{"formula": "ordered Sc0.625Ga0.375N", "sg": "C222", "xc": "PET-OMat-S (machine-learned potential)", "formation energy from the elements [eV/atom]": -1.20}